Q: What does r²SCAN give for MgZn3O4 (R3m)?
A: The bulk modulus B is 143 GPa.

Q: What does r2SCAN+rVV10 give for Al2TeSe4 (I4/m, tetragonal)?
A: The bulk modulus B is 27 GPa.

Task: estimate the r2SCAN+U result for Mn5Ti3Ge2O20 (P2/m).
Answer: bulk modulus B 242 GPa

Task: estimate the r²SCAN result for johachidolite (CaAlB3O7).
Answer: bulk modulus B 198 GPa

Task: estimate the r²SCAN result for ScRh2In (I4/mmm).
Answer: bulk modulus B 164 GPa

Task: estimate the r²SCAN result for ordered In0.25Ga0.75N (Cm, monoclinic).
Answer: bulk modulus B 177 GPa

Q: What does r²SCAN give for Cu3Sn2Si3P6 (I-43m, cubic)?
A: The bulk modulus B is 82 GPa.

Q: What does GGA-PBEsol give for Ti2NbC2N (P63/mmc)?
A: The bulk modulus B is 294 GPa.

Q: What does r2SCAN+rVV10 give for Cs8Ga27Sb19 (R3, rhombohedral)?
A: The bulk modulus B is 45 GPa.

Task: estimate the r2SCAN+rVV10 result for CoAsTe (Pmn21).
Answer: bulk modulus B 119 GPa

Task: estimate the r2SCAN+rVV10 result for GePo (R3m, rhombohedral).
Answer: bulk modulus B 36 GPa

Q: What does r2SCAN+rVV10 give for MgTi4S7 (P-3m1, trigonal)?
A: The bulk modulus B is 50 GPa.

Q: What does r2SCAN+rVV10 give for Ge2SeS (Pmn21)?
A: The bulk modulus B is 30 GPa.

Q: What does r2SCAN+U give for SrCr2VO6 (Cmc21)?
A: The bulk modulus B is 112 GPa.

Task: estimate the r²SCAN result for Ni3ZnAl2 (P4/mmm, tetragonal).
Answer: bulk modulus B 174 GPa

Q: What does r²SCAN give for Pd5Ga4O16 (C2/m, monoclinic)?
A: The bulk modulus B is 64 GPa.

Q: What does GGA-PBEsol give for Y2ScRu2 (C2/c)?
A: The bulk modulus B is 96 GPa.

Task: estimate the r²SCAN result for Sr3Ta2Si2N8 (Pca2_1, orthorhombic).
Answer: bulk modulus B 93 GPa

Task: estimate the r2SCAN+rVV10 result for ThVO4Br (Cmcm, orthorhombic).
Answer: bulk modulus B 105 GPa

Task: estimate the r²SCAN result for beta-Sn (I4_1/amd, tetragonal).
Answer: bulk modulus B 54 GPa
Experimentally, Sn (I41/amd) has a bulk modulus of 58.2 GPa (cast).

Q: What does r²SCAN give for KZnGa3P4 (R3m, rhombohedral)?
A: The bulk modulus B is 62 GPa.

Task: estimate the r²SCAN result for BaYbFe6Pt2Sb24 (R-3, rhombohedral).
Answer: bulk modulus B 94 GPa

Q: What does r2SCAN+rVV10 give for PbSn7O16 (Cmmm, orthorhombic)?
A: The bulk modulus B is 204 GPa.

Task: estimate the r2SCAN+rVV10 result for CdP (Pbca, orthorhombic).
Answer: bulk modulus B 71 GPa

Q: What does r2SCAN+rVV10 give for ordered Hg0.5Zn0.5As2 (P4_1, tetragonal)?
A: The bulk modulus B is 58 GPa.

Q: What does r2SCAN+rVV10 give for Pb2Se11 (P21)?
A: The bulk modulus B is 22 GPa.

Task: estimate the r²SCAN result for KInAs4 (Fdd2, orthorhombic).
Answer: bulk modulus B 36 GPa

Q: What does r²SCAN give for SiTe2 (P2_1/c, monoclinic)?
A: The bulk modulus B is 10 GPa.

Task: estimate the r²SCAN result for Ba10Ru6O31 (P31m, trigonal).
Answer: bulk modulus B 55 GPa

Task: estimate the r²SCAN result for ordered Cd0.2Zn0.8O (I-4, tetragonal).
Answer: bulk modulus B 140 GPa

Task: estimate the r²SCAN result for Ti2TaVC4 (I-4m2, tetragonal).
Answer: bulk modulus B 295 GPa

Q: What does r²SCAN give for Ti3Co2Cu2Sb4 (R3m)?
A: The bulk modulus B is 111 GPa.